First-principles data

Ni2AuPb (Fm-3m, cubic); MACE-MPA-0 (machine-learned potential); softest optical mode frequency at q = 0 (negative if unstable) 95.49 cm-1
AlBN2 (P3m1, trigonal); DFT-PBE; softest optical mode frequency at q = 0 (negative if unstable) 161.9 cm-1; average ε_∞ 4.827
NiPd3 (Pm-3m); PET-OMat-S (machine-learned potential); softest optical mode frequency at q = 0 (negative if unstable) 137.7 cm-1
ZrO2 (P42/nmc), +0.5% uniaxial strain along [110]; rigid-ion Morse (force field) (remark: doubtful); softest optical mode frequency at q = 0 (negative if unstable) 207.8 cm-1
LiBiO2 (P4mm, tetragonal); r2SCAN+D4 (remark: doubtful); softest optical mode frequency at q = 0 (negative if unstable) 239.1 cm-1
cadmium dichloride, 2D slab; DFT-PBE; softest optical mode frequency at q = 0 (negative if unstable) 114.5 cm-1
hafnium nitride bromide, 2D slab, +3% biaxial strain in its plane; DFT-PBEsol; softest optical mode frequency at q = 0 (negative if unstable) 49.94 cm-1
rock-salt ZnO (Fm-3m), -0.5% biaxial strain in the (001) plane; DFT-PBEsol; softest optical mode frequency at q = 0 (negative if unstable) 212.5 cm-1
LaCu2 (P6/mmm, hexagonal); DFT-PBEsol; softest optical mode frequency at q = 0 (negative if unstable) 122.4 cm-1
ZrNbC2 (P-6m2); PET-OMat-S (machine-learned potential); softest optical mode frequency at q = 0 (negative if unstable) 107.9 cm-1
ordered GaTe0.25Se0.25S0.5 (P3m1, trigonal), +1% uniaxial strain along [1-100]; PBE+D3(BJ); softest optical mode frequency at q = 0 (negative if unstable) 23.25 cm-1
ordered GaAs0.5Sb0.5 (P3m1, trigonal), on the lattice of In2AsSb; DFT-PBEsol; softest optical mode frequency at q = 0 (negative if unstable) 50.80 cm-1
MnSe (P63/mmc), +1% uniaxial strain along [0001], other dimensions held; DFT (r2SCAN); softest optical mode frequency at q = 0 (negative if unstable) 92.02 cm-1
3C-SiC (F-43m), +1% biaxial strain in the (001) plane; DFT-PBEsol; softest optical mode frequency at q = 0 (negative if unstable) 775.6 cm-1
Pb3ZnS4 (R-3m, rhombohedral); PET-MAD-S 1.6 (machine-learned potential); softest optical mode frequency at q = 0 (negative if unstable) 19.12 cm-1
Ga6NAs5 (P3m1); MACE-MPA-0+D3(BJ) (machine-learned potential); softest optical mode frequency at q = 0 (negative if unstable) 35.19 cm-1
ScGa4BN6 (P3m1, trigonal); MACE-MPA-0 (machine-learned potential); softest optical mode frequency at q = 0 (negative if unstable) -92.24 cm-1
rock-salt aluminium nitride, -1% uniaxial strain along [111]; PBE+D3; softest optical mode frequency at q = 0 (negative if unstable) 473.2 cm-1
Ti2CO2 (I-4m2, tetragonal); PET-MAD-S 1.6 (machine-learned potential); softest optical mode frequency at q = 0 (negative if unstable) 170.8 cm-1
ordered Hf0.25Ti0.75O2 (Immm, orthorhombic), +2.25% biaxial strain in the (001) plane, other dimensions held; DFT-PBEsol; softest optical mode frequency at q = 0 (negative if unstable) -188.3 cm-1; average ε_∞ 7.183; n_∞ (orientational average) 2.680
ordered SrHf0.5Ti0.5O3 (Amm2, orthorhombic); DFT-PBEsol; softest optical mode frequency at q = 0 (negative if unstable) 72.87 cm-1
W2MoS9 (Cmmm, orthorhombic); PET-OMAD-S (machine-learned potential); softest optical mode frequency at q = 0 (negative if unstable) -125.4 cm-1
Al4AsP3 (P-43m), -0.75% biaxial strain in the (111) plane; DFT-PBEsol; softest optical mode frequency at q = 0 (negative if unstable) 110.8 cm-1
ordered GaTe0.25Se0.5S0.25 (P3m1, trigonal); SevenNet-l3i5+D3(BJ) (machine-learned potential); softest optical mode frequency at q = 0 (negative if unstable) 15.24 cm-1
Cu2AuAl (F-43m), on the lattice of Cu2AuSn; PET-MAD-S 1.6 (machine-learned potential); softest optical mode frequency at q = 0 (negative if unstable) 47.30 cm-1
wurtzite Si0.5Ge0.5, -1.6% biaxial strain in the (0001) plane; GFN1-xTB (tight binding); softest optical mode frequency at q = 0 (negative if unstable) 60.76 cm-1
orthorhombic tridymite (silicon(IV) oxide) (C2221, orthorhombic), +1.2% uniaxial strain along [100]; DFT-PBE; softest optical mode frequency at q = 0 (negative if unstable) 36.40 cm-1; average ε_∞ 2.173; n_∞ (orientational average) 1.474 [experiment: unstrained SiO2 (amorphous): electronic permittivity = 2.25, refractive index = 1.45 (infrared)]
AuCu3-type ScIn3 (Pm-3m), -2.4% uniaxial strain along [111]; PET-OMat-S (machine-learned potential); softest optical mode frequency at q = 0 (negative if unstable) 84.41 cm-1
Ni6GeSi5 (Pmm2, orthorhombic); PET-OMat-S (machine-learned potential) (remark: doubtful: it relaxed to a cell whose proportions differ from the given one's by over 8%); softest optical mode frequency at q = 0 (negative if unstable) 82.41 cm-1
Al2NP (P3m1, trigonal), at 10 GPa; PET-OMAD-S+D3(BJ) (machine-learned potential); softest optical mode frequency at q = 0 (negative if unstable) 60.31 cm-1
WMo2N3 (P-6m2, hexagonal); MACE-MPA-0 (machine-learned potential); softest optical mode frequency at q = 0 (negative if unstable) 70.54 cm-1
MgLu2TiO6 (P4/mmm); SevenNet-l3i5 (machine-learned potential); softest optical mode frequency at q = 0 (negative if unstable) -209.2 cm-1